Computed values

compound	symmetry	case	functional	result
ordered Sn0.6Si0.4	No. 44	+1% strain along the [010] axis, no transverse cell relaxation	HSE12s	energy relative to the unstrained structure 1.021 meV/atom; σ_uniaxial (tensile > 0) 1.158 GPa
Ba2H7Re	No. 8	(001) plane strained biaxially by -0.8%	GGA-PBEsol	average volume per atom 13.8 Å3/atom